First-principles data

Within r2SCAN, orthorhombic Fe₂IrB (Cmcm) is found to have a magnetization M of 1.40 μB per atom.